Calculated properties

formula  symmetry  functional  average Bader charge of Zn [e]  average Bader charge of C [e]  average Bader charge of O [e]  average Bader charge of N [e]  average Bader charge of H [e]
C6H4N4O3Zn  P21/c  r2SCAN+rVV10  1.37  0.45  -1.08  -0.36  0.15